Computed values

According to HSE06, Cd₂Na₄As₂O [#139] has an E_f of -0.69 eV/atom.
At the r²SCAN level, SrSb [#194] (gap: own, wavelength: 589, thickness: 500) shows a calculated absorption onset relative to the band gap of 0.35 eV, a calculated Kane energy at the minimum direct band gap of 1.19 eV, a polarization anisotropy of the absorption onset of 0.40 eV, a linear absorption coefficient at a wavelength of 589 nm of 30.01 per μm, a theoretical maximum solar cell efficiency for a film 500 nm thick of 0.7 % and an index of refraction n for 589 nm light of 2.65.
According to HSE06, LiGeON [#62] has a calculated energy gap of 4.74 eV.
At the r2SCAN+rVV10 level, willemite (Zn₂SiO₄) shows a static dielectric constant κ of 6.9. In experiments on Zn2SiO4 (R-3), the static permittivity is 6.6 (willemite, ceramic, microwave frequency).